Computed values

Nb2Ti in No. 194
functional: HISS
volume: 18 Å³ per atom

Al2As4In3Sb in No. 160
functional: HSE
elastic constant C44: 27.62 GPa
Poisson's ratio (Hill average): 0.274
Vickers hardness (empirical estimate): 4.786 GPa
longitudinal speed of sound in a polycrystal: 4.524 km/s
transverse speed of sound in a polycrystal: 2.525 km/s
elastic Debye temperature: 277.7 K